Computed values

According to PBEsol on rescaled r2SCAN geometries, the bound vacancy–nitrogen pair in cubic V (Im-3m) (vacancies in thermal equilibrium, NH3 and H2 partial pressures of 1 bar each, neglecting compound formation) (remark: not checked against measurements; run without spin, though r2SCAN would give the crystal moments; a site further from the vacancy may bind it more; beyond the dilute limit, so only a formal value) has a log10 of the solubility in N atoms per host atom (400 °C) of -0.5 and a log10 of the solubility in N atoms per host atom (800 °C) of 0.6. According to r2SCAN on rescaled RPBE geometries, the bound vacancy–nitrogen pair in hexagonal Co (P63/mmc) (FM, equilibrium vacancies, p(NH3) = p(H2) = 1 bar, compound formation neglected) (remark: not checked against measurements; this functional tends to overestimate metals' moments) has a log10 of the solubility in N atoms per host atom (100 °C) of -34.5, a log10 of the solubility in N atoms per host atom (400 °C) of -18.2 and a log10 of the solubility in N atoms per host atom (800 °C) of -10.4. According to RPBE on rescaled r2SCAN geometries, the N_i defect in tetragonal Al3Ti (I4/mmm) (in equilibrium with N2 at 1 bar, compound phases excluded) (remark: not checked against measurements) has a log10 of the solubility in N atoms per host atom (800 °C) of -2.8. According to r2SCAN, the bound vacancy–nitrogen pair in cubic Al (Fm-3m) (vacancies in thermal equilibrium, NH3 and H2 partial pressures of 1 bar each, neglecting compound formation) (remark: not checked against measurements; a site further from the vacancy may bind it more; beyond the dilute limit, so only a formal value) has a log10 of the solubility in N atoms per host atom (800 °C) of -0.3. According to PBEsol on rescaled r2SCAN geometries, interstitial N in Al3Sc (Pm-3m) (under 1 bar of N2, if no compound forms) (remark: not checked against measurements; beyond the dilute limit, so only a formal value) has a log10 of the solubility in N atoms per host atom (100 °C) of 5.4, a log10 of the solubility in N atoms per host atom (400 °C) of 1.0 and a log10 of the solubility in N atoms per host atom (800 °C) of -1.0. At the r2SCAN+rVV10 on rescaled r2SCAN geometries level, the N_i defect in cubic TaC (Fm-3m) (in equilibrium with N2 at 1 bar, compound phases excluded) (remark: not checked against measurements) shows a log10 of the solubility in N atoms per host atom (100 °C) of -56.1, a log10 of the solubility in N atoms per host atom (400 °C) of -33.0 and a log10 of the solubility in N atoms per host atom (800 °C) of -22.2. According to r2SCAN, the N_i defect in cubic AlRu (Pm-3m) (NH3 and H2 partial pressures of 1 bar each, compound formation neglected) (remark: not checked against measurements) has a log10 of the solubility in N atoms per host atom (100 °C) of -13.8, a log10 of the solubility in N atoms per host atom (400 °C) of -7.0 and a log10 of the solubility in N atoms per host atom (800 °C) of -3.7. At the RPBE on rescaled r2SCAN geometries level, the bound vacancy–nitrogen pair in hexagonal Hf (P63/mmc) (equilibrated vacancies, P_N2 = 1 bar, provided no compound phase forms) (remark: not checked against measurements; a site further from the vacancy may bind it more; beyond the dilute limit, so only a formal value) shows a log10 of the solubility in N atoms per host atom (100 °C) of 6.5, a log10 of the solubility in N atoms per host atom (400 °C) of 2.0 and a log10 of the solubility in N atoms per host atom (800 °C) of 0.0. At the PBEsol on rescaled r2SCAN geometries level, the N_i defect in cubic W (Im-3m) (NH3 and H2 partial pressures of 1 bar each, compound formation neglected) (remark: the same calculation in r2SCAN missed its lab check on heats of solution) shows a log10 of the solubility in N atoms per host atom (100 °C) of -26.1, a log10 of the solubility in N atoms per host atom (400 °C) of -13.7 and a log10 of the solubility in N atoms per host atom (800 °C) of -7.7. According to r2SCAN on rescaled RPBE geometries, the bound vacancy–nitrogen pair in cubic Fe (Im-3m) (FM, equilibrium vacancies, p(NH3) = p(H2) = 1 bar, compound formation neglected) (remark: not checked against measurements; this functional tends to overestimate metals' moments) has a log10 of the solubility in N atoms per host atom (100 °C) of -25.5, a log10 of the solubility in N atoms per host atom (400 °C) of -13.2 and a log10 of the solubility in N atoms per host atom (800 °C) of -7.3. At the r2SCAN level, the N_i defect in tetragonal AlTi (P4/mmm) (in equilibrium with N2 at 1 bar, compound phases excluded) (remark: not checked against measurements; run without spin, though r2SCAN would give the crystal moments; beyond the dilute limit, so only a formal value) shows a log10 of the solubility in N atoms per host atom (100 °C) of 26.2, a log10 of the solubility in N atoms per host atom (400 °C) of 12.4 and a log10 of the solubility in N atoms per host atom (800 °C) of 6.1. According to PBEsol on rescaled r2SCAN geometries, the bound vacancy–nitrogen pair in cubic Mo (Im-3m) (equilibrated vacancies, P_N2 = 1 bar, provided no compound phase forms) (remark: not checked against measurements) has a log10 of the solubility in N atoms per host atom (100 °C) of -21.5, a log10 of the solubility in N atoms per host atom (400 °C) of -13.6 and a log10 of the solubility in N atoms per host atom (800 °C) of -9.8. At the RPBE on rescaled r2SCAN geometries level, the N_i defect in cubic Ni3Si (Pm-3m) (NH3 and H2 partial pressures of 1 bar each, compound formation neglected) (remark: not checked against measurements) shows a log10 of the solubility in N atoms per host atom (100 °C) of -37.0, a log10 of the solubility in N atoms per host atom (400 °C) of -20.3 and a log10 of the solubility in N atoms per host atom (800 °C) of -12.5. According to r2SCAN+rVV10 on rescaled r2SCAN geometries, the bound vacancy–nitrogen pair in cubic Nb (Im-3m) (vacancies in thermal equilibrium, NH3 and H2 partial pressures of 1 bar each, neglecting compound formation) (remark: not checked against measurements) has a log10 of the solubility in N atoms per host atom (100 °C) of -2.0. According to RPBE on rescaled r2SCAN geometries, the N_i defect in cubic Al2Pt (Fm-3m) (in equilibrium with N2 at 1 bar, compound phases excluded) (remark: not checked against measurements; a lower, broken-up form of the interstitial isn't counted) has a log10 of the solubility in N atoms per host atom (100 °C) of -25.2, a log10 of the solubility in N atoms per host atom (400 °C) of -15.8 and a log10 of the solubility in N atoms per host atom (800 °C) of -11.3. At the r2SCAN on rescaled RPBE geometries level, N trapped at a vacancy in Ni (Fm-3m) (ferromagnetic, vacancies in equilibrium, under 1 bar each of NH3 and H2, if no compound forms) (remark: not checked against measurements; this functional tends to overestimate metals' moments) shows a log10 of the solubility in N atoms per host atom (100 °C) of -36.2, a log10 of the solubility in N atoms per host atom (400 °C) of -19.2 and a log10 of the solubility in N atoms per host atom (800 °C) of -11.1. According to r2SCAN+rVV10 on rescaled r2SCAN geometries, interstitial N in AuAl2 (Fm-3m) (under 1 bar each of NH3 and H2, if no compound forms) (remark: not checked against measurements) has a log10 of the solubility in N atoms per host atom (100 °C) of -24.2, a log10 of the solubility in N atoms per host atom (400 °C) of -12.4 and a log10 of the solubility in N atoms per host atom (800 °C) of -6.7. At the RPBE on rescaled r2SCAN geometries level, the N_i defect in orthorhombic NiSi (Pnma) (NH3 and H2 partial pressures of 1 bar each, compound formation neglected) (remark: not checked against measurements) shows a log10 of the solubility in N atoms per host atom (100 °C) of -36.3, a log10 of the solubility in N atoms per host atom (400 °C) of -19.8 and a log10 of the solubility in N atoms per host atom (800 °C) of -11.9. At the r2SCAN level, the N_i defect in hexagonal Ru (P63/mmc) (NH3 and H2 partial pressures of 1 bar each, compound formation neglected) (remark: this method missed its lab check on heats of solution) shows a log10 of the solubility in N atoms per host atom (100 °C) of -32.4, a log10 of the solubility in N atoms per host atom (400 °C) of -17.4 and a log10 of the solubility in N atoms per host atom (800 °C) of -10.2. At the r2SCAN level, the N_i defect in cubic AlNi (Pm-3m) (NH3 and H2 partial pressures of 1 bar each, compound formation neglected) (remark: not checked against measurements) shows a log10 of the solubility in N atoms per host atom (100 °C) of -27.9, a log10 of the solubility in N atoms per host atom (400 °C) of -14.8 and a log10 of the solubility in N atoms per host atom (800 °C) of -8.4. At the r2SCAN+rVV10 on rescaled r2SCAN geometries level, the N_i defect in orthorhombic TiSi2 (Fddd) (in equilibrium with N2 at 1 bar, compound phases excluded) (remark: not checked against measurements) shows a log10 of the solubility in N atoms per host atom (100 °C) of -11.2, a log10 of the solubility in N atoms per host atom (400 °C) of -8.3 and a log10 of the solubility in N atoms per host atom (800 °C) of -6.9. According to PBEsol on rescaled r2SCAN geometries, interstitial N in OsAl (Pm-3m) (under 1 bar of N2, if no compound forms) (remark: not checked against measurements) has a log10 of the solubility in N atoms per host atom (100 °C) of -16.9, a log10 of the solubility in N atoms per host atom (400 °C) of -11.4 and a log10 of the solubility in N atoms per host atom (800 °C) of -8.7. At the RPBE on rescaled r2SCAN geometries level, the bound vacancy–nitrogen pair in cubic Pd (Fm-3m) (equilibrated vacancies, P_N2 = 1 bar, provided no compound phase forms) (remark: not checked against measurements; run without spin, though r2SCAN would give the crystal moments) shows a log10 of the solubility in N atoms per host atom (100 °C) of -35.4, a log10 of the solubility in N atoms per host atom (400 °C) of -21.2 and a log10 of the solubility in N atoms per host atom (800 °C) of -14.6. At the PBEsol on rescaled r2SCAN geometries level, the N_i defect in cubic Cu (Fm-3m) (NH3 and H2 partial pressures of 1 bar each, compound formation neglected) (remark: the same calculation in r2SCAN missed its lab check on heats of solution) shows a log10 of the solubility in N atoms per host atom (100 °C) of -36.4, a log10 of the solubility in N atoms per host atom (400 °C) of -19.6 and a log10 of the solubility in N atoms per host atom (800 °C) of -11.6.